Calculated properties

TaVO₅ (space group Pmc2₁), in the unit cell of TaNbO₅ by GGA-PBEsol => mean distance to the nearest neighbour 1.782 Å, mean distance from the V site to its 5 nearest neighbours 1.836 Å
GeSi5C5Sn (space group Cm) by GGA-PBEsol => shortest distance from C to its first shell of neighbours 1.881 Å, longest distance from C to its first shell of neighbours 2.215 Å
Ba₂Bi₂O₅ (space group P2₁/c), -2.4% (001) biaxial strain by BLYP => mean electron effective mass 0.63 electron masses
Pb₂NCl (space group P4̄m2) by GGA-PBEsol => density of states within about 0.2 eV of the Fermi level 0.466 states/eV per atom, mean Fermi velocity 3.483 10⁵ m/s
Si, sheet by r²SCAN (remark: without LO-TO splitting) => highest zone-center phonon frequency 601 cm⁻¹
WTiO₄ (space group Pnc2), uniaxial [100] strain of -1.6% by GGA-PBE => density of states within about 0.4 eV of the Fermi level 0.632 states/eV per atom, energy relative to the unstrained cell 1.979 meV/atom, uniaxial stress, positive in tension -3.950 GPa
Cr3Si (space group Pm-3n), -3.6% biaxial strain in the (111) plane, other dimensions held by PET-OMAD-S (machine-learned potential) => energy relative to the unstrained cell 58.58 meV/atom, mean in-plane stress, positive in tension -26.06 GPa
B2 AuMn (space group Pm3̄m) by LDA (remark: not the ground state) => net magnetic moment 2.00 μB per atom